Calculated properties

formula; space group; functional; remark; formation energy per atom [eV per atom]
cubic tin lead telluride SnPb3Te4; Pm-3m, No. 221; GGA-PBEsol; -; -0.35
Nb2InC MAX phase; P63/mmc; WC; doubtful: it includes the strain energy of another functional's geometry; -0.51
cubic nickel silver silicide Ni2AgSi; Fm-3m, No. 225; LDA; -; -0.12
CaIrSi3; I4mm; PET-MAD-S 1.6 (machine-learned potential); -; -0.67